formula	symmetry	system	theory	remark	result
InGaZnO4	#10	tungsten atom occupying an indium lattice site, Ga and Zn ordered in rows, charge +2, spin 1/2, on the In site with 6 O at a mean 2.19 Å, about Ci symmetry	r²SCAN on HSE06 geometries	sensitive to the k-mesh	spin population summed over all Ga atoms 0.01 electrons; spin population summed over all In atoms 0.04 electrons; spin population summed over all O atoms 0.21 electrons; spin population summed over all W atoms 0.74 electrons; spin population summed over all Zn atoms 0.00 electrons
β-Ga2O3	-	technetium atom occupying a gallium lattice site, S = 1/2 center of charge +3 and roughly Cs symmetry, on the Ga site coordinated by 4 O at 1.84 Å on average	r²SCAN on HSE06 geometries	-	spin population summed over all Ga atoms 0.03 electrons; spin population summed over all O atoms 0.29 electrons; spin population summed over all Tc atoms 0.68 electrons
GaN	-	oxygen–lithium complex (O_N–Li_Ga), 0 charge state, S = 1/2, symmetry close to Cs	PBEsol on HSE06 geometries	-	spin population summed over all Ga atoms 0.00 electrons; spin population summed over all Li atoms 0.02 electrons; spin population summed over all N atoms 0.98 electrons; spin population summed over all O atoms 0.00 electrons